When MgGeAs2 (I-42d, no. 122) is calculated with the Wannier-Mott model (on r²SCAN's masses and permittivity) (remark: by the Wannier-Mott model), the theoretical exciton binding energy E_b accounted for in the optical band gap is 0.01 eV.